When Mn6BGe2 [P-62m] is calculated with SevenNet-l3i5 (machine-learned potential) (remark: doubtful: it relaxed to a cell whose proportions differ from the given one's by over 8%), the shear modulus (VRH average) is 52.33 GPa, the E_VRH is 140.5 GPa, the elastic constant C11 is 209.9 GPa, the elastic constant C12 is 145.3 GPa, the elastic constant C13 is 116.2 GPa and the elastic constant C33 is 177.6 GPa.